HSE06 + SOC gives electrons in BaAuSe3 [No. 11] a Seebeck coefficient S at T = 300 K and doping concentration 1e+18 cm⁻³ of 0 μV K⁻¹, a Seebeck coefficient S at T = 300 K and doping concentration 1e+19 cm⁻³ of 0 μV K⁻¹, a Seebeck coefficient S at T = 300 K and doping concentration 1e+20 cm⁻³ of 0 μV K⁻¹ and a Seebeck coefficient S at T = 300 K and doping concentration 1e+21 cm⁻³ of 2 μV K⁻¹.

r2SCAN + SOC gives Fe2Co5AlB2 [No. 127] a magnetocrystalline anisotropy K of 0.42 MJ/m³, a magneto-crystalline anisotropy energy E_MCA of 0.038 meV per magnetic atom, a magnetic anisotropy field H_K of 0.87 T, a dimensionless magnetic hardness (κ) of 0.60 and a BH_max limit of 298 kJ/m³.

r2SCAN gives Cu2CdSiSe2S2 [No. 5] a root-mean-square displacement of sulfur atoms along a at 298 K of 0.092 angstrom, a r.m.s. amplitude of vibration of sulfur parallel to the b axis at 298 K of 0.098 angstrom and a square root of the c-axis mean-square displacement (MSD) of S at 298 K of 0.098 angstrom.

r2SCAN predicts that CrRhO4 [No. 109] has a mean spins by Hirshfeld partitioning (Cr) of 2.09 μB.

r2SCAN predicts that Sr4Zn3 [No. 166] has a density of states at the Fermi level of 0.62 per eV per atom.

HSE06 predicts that As on Ge's site in TlAlGeS3 [P21/m] has a (1+/1-) thermodynamic transition level above the valence band edge of 0.62 eV and a (1+/1-) thermodynamic transition level below the conduction band edge of 0.49 eV.

r2SCAN + SOC predicts that CsMnGaF6 [Imma] has a magnetocrystalline anisotropy K of 0.011 MJ/m³ and a magneto-crystalline anisotropy energy E_MCA of 0.010 meV per magnetic atom.

r2SCAN + SOC gives YScMn2Si2C [No. 8] a magnetocrystalline anisotropy K of 0.15 MJ/m³ and a magneto-crystalline anisotropy energy E_MCA of 0.052 meV per magnetic atom.

r2SCAN with HSE06 band edges gives Zr on Hf's site in monoclinic HfO2 [P21/c] (remark: further charges may be stable) a (0/1-) thermodynamic transition level below the conduction band edge of 0.29 eV and a (1-/2-) thermodynamic transition level below the conduction band edge of 0.05 eV.

r2SCAN predicts that Y2Ir2Cu [Immm] has an electric field gradient V_zz at Ir of -33.7 ×10²¹ V/m², an asymmetry parameter of the electric field gradient at Ir of 0.76, a size of the Ir NMR quadrupolar coupling C_Q of 664 MHz and a frequency of the uppermost Ir NQR line of 363 MHz.

r2SCAN + SOC gives FeN2Se2 [No. 12] a magnetic anisotropy field H_K of 4.6 T and a BH_max limit of 9 kJ/m³.

r2SCAN predicts that the a-Sc0.7Si0.3O1.65–4H-SiC interface (remark: a learned potential made the glass) has a dielectric film density of 3.206 g cm⁻³ and an insulator ε_∞ of 3.405.

r2SCAN+rVV10 predicts that NpI2Br [No. 12] has an energy above the hull (EAH) of 82 meV atom⁻¹.

r2SCAN gives the 193Ir Mössbauer spectrum of Sc3IrO [No. 63] an iridium quadrupole splitting Δ of 3.24 mm/s, an electric field gradient V_zz at Ir of 19.9 ×10²¹ V/m² and an asymmetry parameter of the electric field gradient at Ir of 0.59.

r2SCAN predicts that TbMn4Al8 [No. 139] (remark: With all its spins parallel, the crystal lies 21 meV per spin above this order in r2SCAN, which is far less than in the model. So its spins don't follow the model, and none of these values can be relied on) has an AFM transition temperature T_N with 4f local moments omitted of 695 K and a slowest spin-wave velocity v_sw of 52 km s⁻¹.

r2SCAN with HSE06 band edges predicts that a Nb-on-Ti substitution in anatase titania (remark: further charges may be stable) has a (1+/0) thermodynamic transition level above the valence band edge of 3.63 eV. As measured, TiO2 (phase not stated) has a defect level below the conduction band of 0.2 eV (for Nb, donor, impurity ionisation energy).

r2SCAN+U predicts that Hg-1223 (Ba2Ca2Cu3HgO8) [No. 123] has an electric field gradient V_zz at Hg of -79.1 ×10²¹ V/m², an asymmetry parameter of the electric field gradient at Hg of 0.00, a size of the Hg NMR quadrupolar coupling C_Q of 740 MHz and a frequency of the uppermost Hg NQR line of 370 MHz.

r2SCAN + SOC gives Zr2MnRu5B2 [No. 127] a magnetocrystalline anisotropy K of -0.091 MJ/m³ and a magneto-crystalline anisotropy energy E_MCA of -0.075 meV per magnetic atom.

r2SCAN gives Y3CTe [No. 63] a resistivity × MFP, worst axis of 64.3 ×10⁻¹⁶ Ω m².

r2SCAN + SOC predicts that Sc5Co4Ir [P4/mmm] has an Ir orbital moment for magnetization along the c axis of 0.010 μB and an orbital moment per Ir atom (M ∥ a) of 0.002 μB.

r2SCAN with HSE06 band edges predicts that H in an interstitial position in Ba2Bi2O7 [No. 74] (atomic chemical potentials pinned by the products of host decomposition) has a charge-state 0 formation energy (E_F at the VB maximum) of 0.10 eV.

r2SCAN + SOC gives CoCrS2 [P-4m2] a Co orbital moment for magnetization along the c axis of 0.067 μB, a Cr orbital moment for magnetization along the c axis of 0.008 μB, a S orbital moment for magnetization along the c axis of 0.003 μB, an orbital moment per Cr atom (M ∥ a) of -0.006 μB and an orbital moment per S atom (M ∥ a) of 0.002 μB.

r2SCAN gives Ti2MnFe [No. 123] an elastic tensor component C13 of 26.2 GPa and an elastic tensor component C33 of 73.6 GPa.

HSE06 gives a Mo-on-In substitution in indium(III) phosphide (InP) a ZPL for capture of a valence-band hole (initial charge state 0) of 0.98 eV, a reorganisation energy λ for hole capture by a centre of charge 0 of 0.13 eV, an E_em (radiative h⁺ capture, initial charge 0) of 0.85 eV and a PL FWHM (300 K, hole capture, initial charge 0) of 0.19 eV.

r2SCAN + SOC gives MnRuPdAl [No. 216] an Al orbital magnetic moment (spin quantization axis along [110]) of -0.001 μB.

G0W0 and the Bethe-Salpeter equation, for the lowest exciton, which may be dark or indirect predicts that copper thiocyanate (CuSCN) [No. 61] (single point on the r2SCAN geometry) has a theoretical optical band gap of 3.67 eV. In the lab, CuSCN (β) shows an optical gap of 3.6 eV (p-type, excess CNS, diffuse reflectance).

r2SCAN+rVV10 gives the 121Sb Mössbauer spectrum of Y2Sc3Sb2 [No. 12] an electric field gradient V_zz at Sb of 7.64 ×10²¹ V/m².

r2SCAN gives NiCo3Cr8S16 [No. 25] a volume per atom of 17.3 A^3/atom.

HSE06 gives rubidium cobalt fluoride (RbCoF3) [No. 63] a theoretical bandgap energy of 4.96 eV.

HSE06 + SOC predicts that electrons in Ba3CaTi2O8 [No. 164] has a maximum power factor divided by relaxation time at 300 K with a Seebeck coefficient magnitude of at least 100 μV/K of 3.0 ×10¹⁰ W/(m K² s) and a maximum power factor divided by relaxation time at 600 K with a Seebeck coefficient magnitude of at least 100 μV/K of 8.2 ×10¹⁰ W/(m K² s).

r2SCAN + SOC gives holes in Ag3SnP7 [No. 11] (remark: The undoped crystal's own electrons and holes change the coefficient by 10 μV/K or more up to 10¹⁸ per cm³ at 600 K and up to 10¹⁹ at 900 K, and the second set's often at heavier doping and lower temperature too. Those values hang on the gap, and on giving electrons and holes the same relaxation time. r2SCAN usually makes a gap too narrow. HSE06 gives these bands a gap of 1.09 eV) a maximum power factor divided by relaxation time at 300 K with a Seebeck coefficient magnitude of at least 100 μV/K of 8.7 ×10¹⁰ W/(m K² s).

r2SCAN+rVV10 gives Ca(111) on SiO2(0001) (quartz structure) a metal–substrate distance of 3.87 angstrom.